First-principles data

## InGaZnO4 in a low-density amorphous state at 4.75 g/cm³, O atom (bonded to 1 In and 2 Ga; 2.95 Å from the defect) at interstitial H (charge -1; as H on metal; nearest metals Ga at 1.6 Å, Zn at 2.1 Å, Ga at 3.2 Å, Zn at 3.4 Å and In at 3.7 Å)
HSE06 on r2SCAN geometries results
remark: such values missed their lab check; a learned potential made the glass; usually not the lowest form at this charge
nuclear quadrupole coupling constant C_Q of ¹⁷O: 5.02 MHz